DFT results

When N adsorbed on clean Mo(110), coverage 3.6 nm⁻² (in-plane supercell area: 0.84 nm2) is calculated with r2SCAN+rVV10 (remark: from a provisional projection), the average back-bond ICOHP to Mo before surface modification (bonds that stay intact, surface Mo that receives 1 added N) is -2.27 eV and the ICOHP_avg,after of retained Mo–Mo back bonds for surface Mo coordinated by 1 added N is -2.02 eV.
When a pair of neutral V and In atoms in vacuum (pair energy minus the sum of the isolated-atom energies, lowest state found) is calculated with scalar-relativistic Hartree-Fock (remark: not checked against measurements), the interaction energy at a separation of 2 Å is 3.965 eV, the interaction energy at a separation of 2.2 Å is 1.911 eV and the interaction energy at a separation of 2.4 Å is 0.857 eV.
We ran DD-PBE0 on HSE06 geometries on the F_i–C_i pair in 4H-SiC (P63mc) (4H polytype, charge -2, spin 1/2, about Cs symmetry, nucleus: F with 4 Si at 1.91 to 2.05 Å, part of the defect, 2.39 Å from the atom with the most spin) and found that its a_iso(¹⁹F) is -6.97 MHz, its axial component b of the fluorine-19 hyperfine interaction (A∥ = a_iso + 2b) is 3.58 MHz and its spin density integrated over the atom's Voronoi cell is 0.003 electrons.
When polar orthorhombic (Pca21) ZrO2 with Ti on 6.25% of the cation sites (biaxially strained (-3%) (001) film, single Zr30Ti2O64 SQS, coherent polarization reversal through the tetragonal structure) is calculated with LDA (remark: the same calculation in r2SCAN+rVV10 missed its lab check; real films switch at far lower fields), the forward intrinsic coercive field (maximum-slope estimate from the switching path) is 11.6 MV/cm and the backward-switching intrinsic E_c, from the steepest gradient of the energy–polarization path is 11.6 MV/cm.
We ran rev-vdW-DF2 on Ru(C2H4)Cp(CO)2 adsorbed on Ru(0001) and found that its intra-adsorbate Ru–O bond length is 2.24 Å and its longest carbon-oxygen bond length in the adsorbate is 1.25 Å.
When MeSH adsorbed on bare Co(0001) (not dissociated, surface concentration 1.19E14 cm-2) is calculated with r2SCAN+rVV10 (remark: at best metastable, as a reacted form is lower in r2SCAN+rVV10), the surface preparation energy (distortion to the adsorption geometry) is 0.13 eV, the deformation energy of the adsorbate is 0.02 eV, the interaction energy of the strained adsorbate and surface in the distortion/interaction analysis is -1.47 eV, the change in nonlocal dispersion energy on adsorption is -0.32 eV, the adsorption-induced change in zero-point energy is 0.04 eV and the highest adsorbate harmonic frequency is 3147 1/cm.
We ran RPBE//rev-vdW-DF2 on the reaction Rh(acac)(cod)(g) + 53/2 N2O(g) → Rh(s) + 13 CO2(g) + 7 H2(g) + 53/2 N2(g) + 5/2 H2O(g) (acac: acetylacetonate, cod: 1,5-cyclooctadiene) (remark: this method missed its lab check, putting depositions too far uphill) and found that its E_elec(products) − E_elec(reactants) is -62.44 eV, its Gibbs free energy of reaction at 200 °C and 1 bar partial pressure of each gas is -79.69 eV, its Gibbs free energy of reaction at 300 °C and 1 bar partial pressure of each gas is -82.75 eV and its Gibbs free energy of reaction at 400 °C and 1 bar partial pressure of each gas is -85.88 eV.
We ran RPA on the Σ9 (111)/(-1-15)[1-10] asymmetric tilt grain boundary in diamond-cubic C (remark: not checked against measurements; a coarse k-mesh; the boundary was relaxed in a higher electronic state) and found that its γ_GB is 3.617 J/m².
We ran HSE06 on r2SCAN+rVV10 geometries on 4-layer MoSe2 with AbA BcB CbC BcB stacking (atomic planes listed from the bottom, A/B/C for anions and a/b/c for cations) (remark: not checked against measurements) and found that its valence band maximum at the Γ point with respect to the top-surface vacuum level is -5.457 eV, its VBM weight on layer 1 from the bottom is 9 %, its VBM weight on layer 2 from the bottom is 40 %, its VBM weight on layer 3 from the bottom is 41 %, its VBM weight on layer 4 from the bottom is 10 % and its conduction band edge at a fraction 0.56 of the path from Γ to K with respect to the vacuum level above the slab is -3.920 eV.
We ran rev-vdW-DF2 on SiH(NMe2)3 adsorbed on bare NiAl(110) (coverage 1.08 per nm², reacted: split into SiC6H18N3 (on Al and Ni) and H (on Ni), 1 Si-H bond opened) (remark: the same calculation in r2SCAN+rVV10 missed its lab check; other products may be lower) and found that its reaction energy for chemisorption from the gas, with reaction at the surface (negative = exothermic) is -1.93 eV.
We ran r2SCAN+rVV10 on the 180° domain wall on (100) in polar orthorhombic (Pca21) Hf0.5Zr0.5O2 (with the tetragonal pattern kept and the polar layers in register, cations ordered in planes that alternate along c, at +1% biaxial strain across the polar axis) (remark: not checked against measurements) and found that its computed bandgap (of a single domain, on the supercell's k-mesh) is 4.49 eV, its computed bandgap (with the walls, on the supercell's k-mesh) is 4.23 eV, its VBM shift relative to a single domain is 0.16 eV and its E_c − E_c(single domain) is -0.10 eV.
When the reaction Sc* + 3 F* + pyridine(g) → Sc vacancy + ScF3(py)(g) (py = pyridine) at a top Sc atom (originally bonded to 5 F) on ScF3(100) at its fivefold site (in-plane supercell area: 1.62 nm2) is calculated with rev-vdW-DF2//r2SCAN+rVV10 (remark: not checked against measurements; the vacancy's form may be peculiar to r2SCAN+rVV10), the overall reaction energy, normalised to the number of atoms removed is 3.51 eV.
We ran r2SCAN ΔSCF on r2SCAN+rVV10 geometries on a surface Si atom (bonded to Cl and 2 Si, and to C of the adsorbate; 1.8 Å below the adsorbate-free surface's top heavy atom) beside reacted benzaldehyde (inserted into a surface Si-Si bond) on Si(100)-(2×1), with one Cl on each dimer atom (coverage 0.85 per nm²) (remark: its lab check passed, but had no case like this; other products may be lower) and found that its Si 2p3/2 BE (vs. E_vac of the adsorbate-free surface, one-point calibration to experiment) is 105.78 eV, its silicon 2p3/2 core-electron binding energy shift (ΔCEBE) from the same level in the substrate is 0.85 eV, its initial-state Si 2p3/2 chemical shift referenced to the substrate signal is 0.48 eV and its Si 2p3/2 XPS shift due to final-state effects, measured from the substrate's own peak is 0.37 eV.
When I atom loss on electron ionization of gaseous SnI3 leaving a rearranged SnI2⁺ cation and 2 free electrons is calculated with ωB97M-V//ωB97X-D3(BJ) (remark: not checked against measurements), the thermodynamic threshold energy at 0 K is 9.70 eV.
We ran RPBE-D3//r2SCAN+rVV10 on Cl2 adsorbed on bare InP(110) (coverage 0.68 per nm², reacted: split into Cl (on In) and Cl (on P), 1 Cl-Cl bond opened) (remark: the same calculation in r2SCAN+rVV10 missed its lab check; other products may be lower) and found that its reaction energy for chemisorption from the gas, with reaction at the surface (negative = exothermic) is -3.13 eV.
We ran ωB97X-D3(BJ) on gaseous Lu(OH)2⁻ (singlet, anion of: dihydroxolutetium) and found that its Hirshfeld charge q(Lu) is -0.24 e and its partial charge per OH ligand by Hirshfeld partitioning is -0.38 e.